First-principles data

formula  space group  system  functional  result
lanthanum zirconate pyrochlore  -  +3% [001] uniaxial strain  r2SCAN  energy relative to the unstrained cell 8.439 meV/atom; uniaxial stress, positive in tension 6.530 GPa
SnSi4C5  P3m1, no. 156  biaxially strained by +0.8% in the (0001) plane  PET-OMAD-S (machine-learned potential)  energy relative to the unstrained cell 2.053 meV/atom; mean in-plane stress, positive in tension 3.644 GPa
SnGe2O6  C2, no. 5  +2.4% (001) biaxial strain, out-of-plane dimension fixed  PBE  energy relative to the unstrained cell 2.471 meV/atom; mean in-plane stress, positive in tension 1.360 GPa
MgZnO2  R-3m  -2.4% uniaxial strain along [1-100], other dimensions held  rigid-ion Morse (force field)  energy relative to the unstrained cell 5.710 meV/atom; uniaxial stress, positive in tension -8.428 GPa
calomel (mercurous chloride)  -  biaxially strained by +1% in the (100) plane  LDA  energy relative to the unstrained cell 0.541 meV/atom; mean in-plane stress, positive in tension 0.355 GPa
CdZn3Te4  Cm, no. 8  biaxially strained by -0.75% in the (001) plane  PET-OMat-S (machine-learned potential)  energy relative to the unstrained cell 0.693 meV/atom; mean in-plane stress, positive in tension -0.476 GPa
NbW3S7Se  Pm, no. 6  biaxially strained by -1% in the (001) plane  GFN1-xTB (tight binding)  energy relative to the unstrained cell 2.053 meV/atom; mean in-plane stress, positive in tension -2.120 GPa
AlGaAs2  P-4m2, no. 115  biaxially strained by -1.6% in the (001) plane  PBE  energy relative to the unstrained cell 4.233 meV/atom; mean in-plane stress, positive in tension -1.815 GPa
aluminum nitride (AlN)  F-43m, no. 216  biaxially strained by -1.6% in the (001) plane  PBE  energy relative to the unstrained cell 4.885 meV/atom; mean in-plane stress, positive in tension -4.698 GPa
Sr2HfZrO6  P4/mcc  +1.5% biaxial strain in the (001) plane  SevenNet-l3i5 (machine-learned potential)  energy relative to the unstrained cell 5.441 meV/atom; mean in-plane stress, positive in tension 4.026 GPa
Ca4P2O  I4/mmm, no. 139  +2.25% [001]/[110] shear strain  PET-OMat-S (machine-learned potential)  energy relative to the unstrained cell 1.465 meV/atom; shear stress 0.938 GPa
Ni3AgCu2Sn2  Pmm2, no. 25  biaxially strained by +3.6% in the (001) plane  PET-OMat-S (machine-learned potential)  energy relative to the unstrained cell 14.84 meV/atom; mean in-plane stress, positive in tension 4.534 GPa
T2-V5B2Si  -  biaxially strained by -2% in the (001) plane  PET-OMat-S (machine-learned potential)  energy relative to the unstrained cell 14.44 meV/atom; mean in-plane stress, positive in tension -10.66 GPa
Hf2ZrTiO8  I-42m, no. 121  biaxially strained by +1% in the (001) plane  PBE  energy relative to the unstrained cell 3.179 meV/atom; mean in-plane stress, positive in tension 4.844 GPa
scandium oxide (Sc2O3)  R3m, no. 160  +0.5% [1-100] uniaxial strain  PBEsol  energy relative to the unstrained cell 0.119 meV/atom; uniaxial stress, positive in tension 0.683 GPa
Ga2Al5As7  C2  +3% biaxial strain in the (100) plane  GFN1-xTB (tight binding)  energy relative to the unstrained cell 10.34 meV/atom; mean in-plane stress, positive in tension 2.376 GPa
tantalum arsenide (TaAs)  I41md, no. 109  biaxially strained by -0.75% in the (001) plane  LDA  energy relative to the unstrained cell 2.296 meV/atom; mean in-plane stress, positive in tension -2.616 GPa
beta-TaNO  P21/c, no. 14  -2.4% [001] uniaxial strain  CHGNet 0.3.0 (machine-learned potential)  energy relative to the unstrained cell 4.238 meV/atom; uniaxial stress, positive in tension -4.744 GPa
Ga4TeSe3  P3m1, no. 156  +1% [0001] uniaxial strain  SevenNet-0+D3(BJ) (machine-learned potential)  energy relative to the unstrained cell 0.282 meV/atom; uniaxial stress, positive in tension 0.343 GPa
W2Mo2GeSi7  P4mm, no. 99  biaxially strained by -1.2% in the (001) plane  PET-OMat-S (machine-learned potential)  energy relative to the unstrained cell 5.666 meV/atom; mean in-plane stress, positive in tension -5.557 GPa
beta-tin nitride  P63/m, no. 176  -1.5% [11-20] uniaxial strain  MACE-MPA-0 (machine-learned potential)  energy relative to the unstrained cell 1.342 meV/atom; uniaxial stress, positive in tension -1.686 GPa
GaIn5N6  P3m1, no. 156  -2.4% [0001] uniaxial strain  SevenNet-0 (machine-learned potential)  energy relative to the unstrained cell 4.498 meV/atom; uniaxial stress, positive in tension -3.788 GPa
FeCo3  Pmm2  +1% biaxial strain in the (001) plane, other dimensions held  CHGNet 0.3.0 (machine-learned potential)  energy relative to the unstrained cell 1.513 meV/atom; mean in-plane stress, positive in tension 2.103 GPa
NbVNi6  C2/m, no. 12  -2% [001] uniaxial strain  MACE-MPA-0 (machine-learned potential)  energy relative to the unstrained cell 2.422 meV/atom; uniaxial stress, positive in tension -3.109 GPa